Computed values

Calculations on a Ga atom (bonded to 4 O; 3.75 Å from the defect) at interstitial H (charge +1; as a hydroxyl; nearest metals Zn at 2.4 Å, In at 2.7 Å, In at 2.9 Å, Zn at 2.9 Å and In at 2.9 Å) in amorphous InGaZnO$_{4}$ with r2SCAN (remark: such values missed their lab check; a learned potential made the glass; includes a lasting rearrangement of the glass; the sign means little, as η is near 1) yield a ⁷¹Ga quadrupolar coupling constant C_Q of 11.5 MHz and an asymmetry parameter η of the electric field gradient tensor of 0.91.
Calculations on a Ga atom (bonded to 5 O at 1.82 to 2.13 Å) in amorphous Ga$_{2}$O$_{3}$ (defect-free quenched configuration #3) with LAK on r2SCAN geometries (remark: such values missed their lab check; a learned potential made the glass) yield a ⁷¹Ga quadrupolar coupling constant C_Q of -25.0 MHz.
Calculations on a Ga atom (bonded to 4 O; 3.21 Å from the defect) at interstitial H (charge +1; as a hydroxyl; nearest metals Ga at 2.4 Å, Zn at 2.5 Å, Ga at 2.9 Å, In at 3.0 Å and In at 3.0 Å) in amorphous phase of In-Ga-Zn-O with 1:3:2 cation stoichiometry with LAK on r2SCAN geometries (remark: such values missed their lab check; a learned potential made the glass) yield a ⁷¹Ga quadrupolar coupling constant C_Q of 9.8 MHz.